Computed values

HSE06+D3(BJ) gives a Mo vacancy near the interface of amorphous SiO<sub>2</sub> on monolayer MoS<sub>2</sub> (3.1 Å into the 2D MoS<sub>2</sub> monolayer from interface 1, 6 S nearest neighbours) (remark: one site in one model; one charge is only metastable; includes a wider rearrangement of the stack; the carrier is trapped on other atoms nearby; not converged with the cell's size; a broken-symmetry spin state; this method missed its lab check) a transition level above valence band of monolayer MoS2 (-2/-3) of 2.45 eV, a transition level below conduction band of monolayer MoS2 (-2/-3) of -0.33 eV, a transition level above valence band of amorphous SiO2 (-2/-3) of 5.14 eV and a transition level below conduction band of amorphous SiO2 (-2/-3) of 2.33 eV.

HISS gives the Hf_Mo substitutional defect near the interface of amorphous HfO<sub>2</sub> on 1L MoS<sub>2</sub> (3.0 Å into the 2D MoS<sub>2</sub> monolayer from interface 2, 6 S nearest neighbours) (remark: one site in one model; a broken-symmetry spin state) a transition level above valence band of monolayer MoS2 (+1/0) of 0.18 eV and a transition level above valence band of monolayer MoS2 (0/-1) of 0.71 eV.

r2SCAN+rVV10 predicts that a V_S–NH complex near the a-Al<sub>2</sub>O<sub>3</sub>/monolayer MoS<sub>2</sub> interface (1.5 Å from interface 1 in monolayer MoS<sub>2</sub>) (remark: one site in one model; one charge is only metastable; the passivant doesn't stay bonded at the defect; the same calculation in HSE06 missed its lab check) has a transition level above valence band of monolayer MoS2 (+1/0) of -0.02 eV.